Simulation summary

crystal & space group & case & theory & lowest optical phonon frequency at Γ (imaginary shown as negative) [cm^-1] \\
\hline
tetragonal AlPd2Ta & #123 & +2% isotropic strain within the (001) plane & hybrid DFT (HSE06) & 115.6 \\